Calculated properties

We ran ωB97M-V/C-PCM//B3LYP-D4 on Si–O bond cleavage in Si(OH)2F-OSi(OH)3 (SiO2 cluster model) by HF with H3PO4 in aqueous solution (3 further explicit waters, etchant at 1 mol/L, its parts already together, associative path) (remark: this method missed its lab check) and found that its Gibbs free energy barrier at 25 °C (largest rise from the reactants or any preceding minimum) is 55.1 kJ/mol and its log10 of the pseudo-first-order Eyring rate constant per bond in s⁻¹ at 25 °C and 1 mol/L preassociated etchant is 3.1.

When the aqueous Ga(OH)2(H2O)-NH2 + H3PO4 reaction (Ga–N cleavage, GaN cluster model) (3 further explicit waters, etchant at 1 mol/L, a path on which the metal first binds the new group) is calculated with ωB97M-V/SMD//B3LYP-D4 (remark: this method missed its lab check; the change with temperature is unreliable; the metal has fewer neighbors than in many solids, so may react far more easily than its film; the metal may hold too few waters; ωB97M-V's barriers on metals are below measured ones), the Gibbs free energy barrier at 80 °C (largest rise from the reactants or any preceding minimum) is 50.3 kJ/mol, the per-bond log10 TST rate (rate in s⁻¹) for 1 M etchant at T = 80 °C is 5.4, the Gibbs free energy barrier at 160 °C (largest rise from the reactants or any preceding minimum) is 55.2 kJ/mol and the per-bond log10 TST rate (rate in s⁻¹) for 1 M etchant at T = 160 °C is 6.3.

When interstitial Na in wurtzite GaN [P63mc] (in the lowest form on its migration path) is calculated with r2SCAN (remark: not checked against measurements), the relaxation volume (charge state +1, electron reservoir at the VBM) is 10.8 Å³ and the charge-state +1 relaxation volume, Fermi level pinned to the conduction band edge is 16.5 Å³.

We ran PBEsol on substitutional P on the Sc site at the Σ5 (310)[001] symmetric tilt grain boundary in L1₂-ordered Al3Sc (one solute atom per 1.06 nm²) (remark: not checked against measurements) and found that its Rice-Wang strengthening energy per solute atom (positive = strengthening, negative = embrittling), solute left at its as-cleaved site is -0.19 eV.

We ran r2SCAN on diffusion of interstitial zinc in monoclinic Ga2O3 (path: the lowest for long-range travel along one line, charge +2) (remark: a rival form or path lies close; an unconfirmed saddle; not checked against measurements) and found that its energy barrier to migration with the cell volume changed hydrostatically by -1.5% is 0.516 eV, its energy barrier to migration with the cell volume changed hydrostatically by +1.5% is 0.623 eV, its Em at -2% biaxial (001) in-plane strain is 0.841 eV, its Em at +2% biaxial (001) in-plane strain is 0.460 eV, its Em under [100] uniaxial stress at -1% strain is 0.600 eV and its Em under [100] uniaxial stress at +1% strain is 0.541 eV.

When CH2 adsorbed on amorphous Al2O3 with 7.2 OH per nm² (coverage 0.90 per nm², intact) is calculated with RPBE-D3//r2SCAN+rVV10 (remark: not checked against measurements; one small patch, and a learned potential made the glass; the surface is metastable, as it has a lower form; at best metastable, as a reacted form is lower in r2SCAN+rVV10; a bond of the surface opens), the ΔE_ads (negative means binding) is -2.48 eV.

We ran optB88-vdW//rev-vdW-DF2 on H2O adsorbed on Rh(111) with a precoverage of 9.9 CO nm⁻² (1.01 nm² cell) (remark: the same calculation in rev-vdW-DF2 missed its lab check on clean surfaces) and found that its binding energy to the surface (negative if bound) is -0.81 eV and its shift in adsorption energy vs. the clean surface (positive if weaker) is -0.29 eV.

We ran HSE06-D3//r2SCAN+rVV10 on adsorption of HCl on GaAs(100)-(2×2) with As–As dimers, each bonded to one H (coverage 0.78 per nm², intact) (remark: not checked against measurements) and found that its ΔE_ads (negative means binding) is -0.38 eV.

We ran r2SCAN ΔSCF on r2SCAN+rVV10 geometries on a C atom (bonded to 3 H and N; one of 4 alike) of intact adsorbed Hf(NEtMe)4 on amorphous SiO2 with 4.1 OH groups/nm² (coverage 0.69 per nm²) (remark: not checked against measurements; one small patch, and a learned potential made the glass; the surface is metastable, as it has a lower form; at best metastable, as a reacted form is lower) and found that its ΔBE(C 1s) relative to C bonded to 3 H and 1 N in Hf(NEtMe)4(g) is 0.09 eV, its initial-state C 1s CLS (ref. C bound to 3 H and N in TEMAH gas) is 0.57 eV and its screening contribution to the C 1s binding energy shift with respect to C bound to 3 H and N in gaseous TEMAH is -0.48 eV.

We ran r2SCAN on MoSi2 [I4/mmm] (C11b structure, in shear on (011) along [100], other stresses relaxed) and found that its linear-elastic shear modulus is 205 GPa.

When an adsorbed silver cluster of 6 atoms on clean MgO(100) (lowest flat-lying form) is calculated with r2SCAN+rVV10, the shortest Ag-Ag bond length in the cluster is 2.67 Å, the shortest bond length to surface O is 2.53 Å, the net Bader charge of the cluster is -0.31 e, the ms of the cluster (Hirshfeld, net) is 0.0 μ_B and the adhesion energy relative to the free cluster frozen in its supported geometry (positive = bound) is 2.40 eV.

We ran r2SCAN+rVV10 on polar orthorhombic (Pca21) Hf0.5Zr0.5O2 with Sr on 3.12% of the cation sites and compensating vacancies on 1.56% of the O sites ((001) film at +3% biaxial strain, one quasi-random Zr16Hf15SrO63 cell) and found that its average transverse effective charge Z*T of Sr is 2.61 e, its average transverse effective charge Z*T of Hf is 5.22 e, its average transverse effective charge Z*T of Zr is 5.29 e and its average transverse effective charge Z*T of O is -2.63 e.

When the reaction CH3NH2(a) → CH2NH2(a) + H(a) on δ-Ni2Si(100), Ni termination, b < a < c axis convention is calculated with harmonic transition-state theory on r2SCAN+rVV10//rev-vdW-DF2 (remark: the same calculation in rev-vdW-DF2 missed its lab check on barriers), the log10 of the forward rate constant in s⁻¹ at 200 °C is 2.5, the log10 of the forward rate constant in s⁻¹ at 300 °C is 4.2, the log10 of the forward rate constant in s⁻¹ at 400 °C is 5.3, the log10(k_rev/s⁻¹) at 300 °C, per site at unit coverages is 8.5 and the log₁₀ of the surface reaction probability per collision from the gas phase at 300 °C is 0.0.

When a surface Hf atom (bonded to 4 O and 4 F; 2.7 Å below the adsorbate-free surface's top heavy atom; one of 3 alike) beside intact adsorbed aniline on surface-fluorinated (-111)-oriented monoclinic HfO2 (fluorine areal density 18.3 nm⁻²) (coverage 0.76 per nm²) is calculated with PBEsol ΔSCF on r2SCAN+rVV10 geometries (remark: its lab check passed, but had no case like this; the surface is metastable, as it has a lower form; its calibration, in a metal, may not carry over; a bond of the surface opens; less sure for a transition metal in a compound), the Hf 4f7/2 binding energy (referenced to the vacuum level of the adsorbate-free surface, calibrated to one measured line) is 24.11 eV.

When the reaction InCl3(PEt3)2* + 3 H* (on O) → In vacancy holding 3 H + InCl3(PEt3)2(g) at a top In atom (originally bonded to 5 O) on clean In2O3(111) surface of the bixbyite phase (1.78 nm² cell) is calculated with rev-vdW-DF2//r2SCAN+rVV10 (remark: not checked against measurements; a state may be metastable), the energy to desorb the etch product is 2.30 eV.

We ran ωB97M-V//ωB97X-D3(BJ) on the CF3 + CH2I⁺ product channel in the gas-phase dissociation of CF3CH2I⁺ (parent molecule: 1,1,1-trifluoro-2-iodoethane) (remark: not checked against measurements) and found that its ΔE_diss(0 K) is 2.78 eV.

When the reaction SiCH3* → CH3* + Si* on Si-terminated CoSi2(111) precovered with 16.1 Si per nm² (1.12 nm² cell) is calculated with harmonic transition-state theory on r2SCAN+rVV10//rev-vdW-DF2 (remark: the same calculation in rev-vdW-DF2 missed its lab check on clean surfaces' barriers), the log10 of the forward rate constant in s⁻¹ at 200 °C is -7.8, the log10 of the forward rate constant in s⁻¹ at 300 °C is -4.1, the log10 of the forward rate constant in s⁻¹ at 400 °C is -1.4 and the log10(k_rev/s⁻¹) at 300 °C, per site at unit coverages is -7.1.

When CH2CHO on Ru(0001) is calculated with rev-vdW-DF2, the minimum adsorbate–surface C–Ru distance is 2.21 Å, the minimum adsorbate–surface O–Ru distance is 2.18 Å, the max. C-H bond length (adsorbate) is 1.13 Å, the d(C–C) in the adsorbate is 1.44 Å and the internal C-O bond length of the adsorbate is 1.36 Å.

We ran PBEsol on Al-site Cl at the [1-10] symmetric tilt Σ3 (112) grain boundary in CsCl-type IrAl (one solute atom per 0.88 nm²) (remark: not checked against measurements) and found that its Rice-Wang strengthening energy per solute atom (positive = strengthening, negative = embrittling), solute in its most stable site on either fracture surface is -3.65 eV.

When a short-circuited metal-insulator-metal stack (metal: Mo(110), insulator: wurtzite Al0.67Sc0.33N(0001)) (8 cation planes thick, ordered alloy with zigzag chains of the rarer cation, bcc Mo strained to fit the film, abrupt single-domain model, with 1 N added for each outermost cation at its top interface, polarized away from the top interface) is calculated with r2SCAN+rVV10 (remark: not checked against measurements; an electrode reconstructed), the P⊥(mid-film)/P⊥(bulk) is 96 %.

When SiMe3(NMe2) adsorbed on AlN(0001), with NH2 on three in four of the top Al atoms and NH3 on the rest (coverage 1.00 per nm², intact) is calculated with rev-vdW-DF2//r2SCAN+rVV10 (remark: not checked against measurements; the slab has an unscreened polarization field), the ΔE_ads (negative means binding) is -0.55 eV.

When acetic acid adsorbed on bare Cu(100) (coverage 0.99 per nm², intact) is calculated with r2SCAN+rVV10, the E_def(surface) is 0.04 eV, the ΔE_def of the adsorbate is 0.07 eV, the ΔE_int of the deformed adsorbate and slab is -0.89 eV and the change in nonlocal dispersion energy on adsorption is -0.24 eV.

When the reaction 1/2 S2(g) → S(surface) on S adsorbed on clean Mo(100), coverage 7.6 nm⁻² (0.79 nm² cell) is calculated with rev-vdW-DF2//r2SCAN+rVV10 (remark: r2SCAN+rVV10 missed its lab check; r2SCAN+rVV10's magnetism here may be an artefact), the integral reaction energy at this coverage, averaged from zero coverage is -3.74 eV and the mean reaction energy between 5.1 nm⁻² and this coverage is -2.62 eV.

When gaseous CHFCl (name: chlorofluoromethyl radical) is calculated with ωB97X-D3(BJ), the Hirshfeld spin population on the F atom is 0.12 and the Hirshfeld spin population on the Cl atom is 0.16.